Q: What does r2SCAN+rVV10 give for monoclinic W₂S₃O₃ (C2/m) (remark: doubtful: the cell and its end members may not have kept one structure)?
A: The enthalpy of mixing ΔH_mix from the P4/nmm end members WO₃ and WS₃ is 18.27 meV per atom.

Task: estimate the LDA result for tetragonal W₂SO₅ (P4mm) (remark: doubtful: it includes the strain energy of another functional's geometry).
Answer: enthalpy of mixing ΔH_mix from the P4/nmm end members WO₃ and WS₃ 60.19 meV per atom

Q: What does r²SCAN give for W2S5O (C2/m) (remark: doubtful: the cell and its end members may not have kept one structure)?
A: The enthalpy of mixing ΔH_mix from the P4/nmm end members WO₃ and WS₃ is 13.45 meV per atom.